Q: What does hybrid DFT (HSE06) give for a N–vacancy defect pair (N_O–V_Mg) in rock-salt MgO (charge -2, spin 1/2, about C4v symmetry, nucleus: Mg with 5 O at 2.07 to 2.11 Å and 1 N at 2.10 Å, 2.1 Å from the atom with the most spin) (remark: the isotropic part lacks core polarization)?
A: The ²⁵Mg principal hyperfine coupling constant of smallest magnitude is -14.6 MHz, the ²⁵Mg principal hyperfine coupling constant of intermediate magnitude is -14.6 MHz and the largest-magnitude principal value of the ²⁵Mg hyperfine tensor is -23.0 MHz.